With DFT (PBEsol), we obtain for rhombohedral Al4GaP3Sb2 (space group R3m, no. 160) a lowest Γ-point phonon frequency excluding acoustic modes (imaginary reported as negative) of 37.16 1/cm. With DFT (PBE), we obtain for orthorhombic HfO8Ti2Zr (space group Amm2, no. 38) (remark: doubtful) a directionally averaged hole effective mass (harmonic mean) of 1.165 m_0. Calculations on an atomically thin sheet of vulcanite (CuTe) (number of layers: 1) with PBE+D3(BJ) yield a formation energy from the elements of 0.09 eV/atom. Calculations on a neutral missing Sn atom in Heusler Fe2SnTi (space group Fm-3m, no. 225) (supercell of 32 atoms) with r2SCAN meta-GGA yield an electronic density of states near the Fermi level (within about 0.4 eV) of 0.582 states/eV per atom, a spin polarization P close to the Fermi level of -22.89 %, a net spin magnetic moment per cell of 28.72 Bohr magnetons and a max. atomic spin moment m_s of 2.664 Bohr magnetons. Calculations on a neutral Se vacancy in Cd4SSeTe2 (space group R3m) (32-atom cell, from the pure elements) with r2SCAN meta-GGA yield a defect formation energy of 3.11 eV. Calculations on the (11-20) surface of HgMg3S2Se2 (space group P3m1) (8.3 Å film) with DFT-LDA yield a CBM depth below vacuum of 3.93 eV. Calculations on Ta2Ga3 (space group P4/m) with PET-OMat-S (machine-learned potential) yield a bulk modulus B of 136 GPa. With DFT-LDA, we obtain for zinc-blende NNb an electronic density of states near the Fermi level (within about 0.2 eV) of 0.683 states/eV per atom and an avg. Fermi velocity v_F of 3.819 10⁵ m/s.